Simulation summary

The reaction H2O → OH* + H* (dissociative adsorption) on Si(100)-p(2×2), bare, with buckled dimers (1.18 nm² surface cell) was studied in r2SCAN+rVV10 (remark: the path was followed in a higher electronic state), where its length of the new H-Si bond in the product equals 1.49 Å and its length of the new O-Si bond in the product equals 1.66 Å.